Simulation summary

Q: What does DFT-r2SCAN give for orthorhombic CuLa$_2$Mg$_3$ [No. 25]?
A: The density of states within about 0.4 eV of the Fermi level is 0.793 states/eV per atom and the highest zone-centre vibration of the computed cell is 266.4 cm⁻¹.

Q: What does DFT-PBEsol give for cubic Ti$_2$MgO$_4$ [No. 227] (-1% uniaxial strain along [001])?
A: The density of states within about 0.4 eV of the Fermi level is 0.571 states/eV per atom, the energy relative to the unstrained cell is 0.395 meV/atom and the uniaxial stress, positive in tension is -1.152 GPa.

Q: What does optPBE-vdW give for AlB2-type TiB2 [P6/mmm]?
A: The density of states within about 0.4 eV of the Fermi level is 0.151 states/eV per atom, the Drude plasma energy (mean over directions) is 3.526 eV, the Drude plasma energy (in the basal plane) is 3.619 eV, the resistivity times mean free path, ρλ (mean over directions) is 23.46 10⁻¹⁶ Ω m², the resistivity times mean free path, ρλ (in the basal plane) is 21.47 10⁻¹⁶ Ω m² and the resistivity times mean free path, ρλ (along c) is 28.79 10⁻¹⁶ Ω m².

Q: What does DFT-r2SCAN give for tetragonal Rh$_4$Zr$_4$ZnMg$_3$ [No. 107]?
A: The density of states within about 0.4 eV of the Fermi level is 0.588 states/eV per atom, the highest zone-centre vibration of the computed cell is 317.9 cm⁻¹ and the energy of mixing from MgZrRh and ZnZrRh in the P4/nmm structure is 1.252 meV/atom.

Q: What does vdW-DF give for Ba3MgO [Pm-3m]?
A: The density of states within about 0.4 eV of the Fermi level is 0.868 states/eV per atom.

Q: What does DFT-PBEsol give for FeB-type HfSi [Pnma]?
A: The density of states within about 0.4 eV of the Fermi level is 0.271 states/eV per atom and the highest zone-centre vibration of the computed cell is 411.2 cm⁻¹.

Task: estimate the DFT-PBEsol result for monoclinic RhTeS$_2$ [No. 12].
Answer: density of states within about 0.4 eV of the Fermi level 0.335 states/eV per atom

Q: What does DFT (LDA) give for W₂TiMoTe₈ [P-6m2, no. 187] (+1.5% uniaxial strain along [11-20])?
A: The density of states within about 0.4 eV of the Fermi level is 0.296 states/eV per atom.

Q: What does DFT-PBEsol give for monoclinic AlAsGaIn₂N₃ [#6]?
A: The density of states within about 0.4 eV of the Fermi level is 0.130 states/eV per atom, the highest zone-centre vibration of the computed cell is 626.6 cm⁻¹ and the energy of mixing from In2Al2N3As and In2Ga2N3As in the Pm structure is -3.073 meV/atom.

Task: estimate the DFT-PBEsol result for monoclinic InAgZr$_4$ [No. 10].
Answer: density of states within about 0.4 eV of the Fermi level 0.893 states/eV per atom

Q: What does r2SCAN+rVV10 give for cubic In$_5$Mg$_3$Ni$_4$ [No. 215]?
A: The density of states within about 0.4 eV of the Fermi level is 0.503 states/eV per atom.

Task: estimate the DFT-PBEsol result for tetragonal MoWSi$_4$ [No. 129].
Answer: density of states within about 0.4 eV of the Fermi level 0.113 states/eV per atom, shear modulus (Hill average) 193.5 GPa, Young's modulus (Hill average) 451.8 GPa, elastic constant C11 424.6 GPa, elastic constant C12 128.4 GPa and elastic constant C13 98.92 GPa

Task: estimate the DFT-r2SCAN result for Al2InP3 [P6322].
Answer: density of states within about 0.4 eV of the Fermi level 0.279 states/eV per atom

Task: estimate the DFT (LDA) result for rock-salt LaSe [Fm-3m].
Answer: density of states within about 0.4 eV of the Fermi level 0.519 states/eV per atom

Q: What does DFT-PBEsol give for La3YSc4Sb4 [I4mm]?
A: The density of states within about 0.4 eV of the Fermi level is 1.168 states/eV per atom.

Q: What does DFT-HSE06 give for Sn3Pb2Si3 [Amm2]?
A: The density of states within about 0.4 eV of the Fermi level is 0.090 states/eV per atom.

Q: What does optB86b-vdW give for monoclinic Y$_6$P$_3$TeS$_2$ [No. 12] (+1.12% shear strain between [100] and [010])?
A: The density of states within about 0.4 eV of the Fermi level is 0.344 states/eV per atom.

Q: What does DFT (LDA) give for AgSe [C2/m] (remark: doubtful: it relaxed to a cell whose proportions differ from the given one's by over 8%)?
A: The density of states within about 0.4 eV of the Fermi level is 0.493 states/eV per atom.

Q: What does DFT-HSE06 give for monoclinic RhNb$_5$ [No. 10]?
A: The density of states within about 0.4 eV of the Fermi level is 0.652 states/eV per atom.

Q: What does r2SCAN+rVV10 give for orthorhombic CoMn$_3$B$_2$ [No. 42]?
A: The density of states within about 0.4 eV of the Fermi level is 0.619 states/eV per atom, the spin polarisation near the Fermi level is 0.63 % and the largest spin moment on one atom is 2.667 μB.

Q: What does WC give for monoclinic NbMg$_5$O$_6$ [No. 12] (remark: doubtful: a missing or small moment may come from starting with too little spin, or none)?
A: The density of states within about 0.4 eV of the Fermi level is 0.569 states/eV per atom.

Q: What does HISS give for Nb2Ni4Al3Ge3 [I4/mmm]?
A: The density of states within about 0.4 eV of the Fermi level is 0.186 states/eV per atom.

Task: estimate the HSE06+D3(BJ) result for 3R-NbSe$_2$.
Answer: density of states within about 0.4 eV of the Fermi level 0.604 states/eV per atom

Task: estimate the AM05 result for Nb2Ru [C2/m].
Answer: density of states within about 0.4 eV of the Fermi level 0.881 states/eV per atom